First-principles data

We ran r²SCAN on a neutral Al self-interstitial in AlAs (aluminum arsenide) [#44] (under -1.6% of biaxial strain in the (110) plane, 32-atom cell, Al-rich) (remark: doubtful: it includes the strain energy of another functional's geometry) and found that its E_f is 4.52 eV.
When the neutral O vacancy (site 4 of 6) in ordered Hf₀.₂₅Zr₀.₇₅O₂ [#38] (24-atom cell, from the pure elements) is calculated with revTPSS (remark: doubtful: it includes the strain energy of another functional's geometry), the E_f is 5.93 eV.
We ran PET-OMat-S (machine-learned potential) on neutral Ga on the As site in GaAs (gallium arsenide) (32-atom cell, As-rich) and found that its E_f is 2.53 eV.
When neutral In on the Ti site in Ti₂InN [#194] (32-atom cell, from the pure elements) is calculated with SevenNet-l3i5 (machine-learned potential), the E_f is 2.84 eV.
When neutral Zn on the Sn site in ZnSnN₂ (zinc tin nitride) [#187] (32-atom cell, from the pure elements) is calculated with MACE-MPA-0 (machine-learned potential), the E_f is 0.00 eV.
We ran SevenNet-l3i5+D3(BJ) (machine-learned potential) on neutral Se on the Si site in orthorhombic silicon diselenide (36-atom cell, Si-rich) (remark: doubtful) and found that its E_f is 2.88 eV.
When a neutral H interstitial in CaWO4 [I41/a] (24-atom cell, from the pure elements) is calculated with AM05 (remark: doubtful: it includes the strain energy of another functional's geometry), the E_f is 1.69 eV.
When a neutral Te self-interstitial in ordered Mg₀.₇₅Cd₀.₂₅Te [#215] (32-atom cell, from the pure elements) is calculated with PW91 (remark: doubtful: it includes the strain energy of another functional's geometry), the E_f is 1.44 eV.
We ran r²SCAN on the neutral P vacancy in rock-salt scandium phosphide (32-atom cell, Sc-rich) (remark: doubtful: it includes the strain energy of another functional's geometry) and found that its E_f is -0.22 eV.
When a neutral Ti-on-Nb antisite in TiNbC2 [P4/mmm] (32-atom cell, from the pure elements) is calculated with r²SCAN (remark: doubtful), the E_f is -0.65 eV.
When a neutral H interstitial in ordered In₀.₂₅Ga₀.₇₅P [#160] (32-atom cell, from the pure elements) is calculated with PBE+D3 (remark: doubtful: it includes the strain energy of another functional's geometry), the E_f is 1.71 eV.
When a neutral Li vacancy (4-fold site) in LiH2N [C2] (32-atom cell, from the pure elements) is calculated with LDA (remark: doubtful: it includes the strain energy of another functional's geometry), the E_f is 3.94 eV.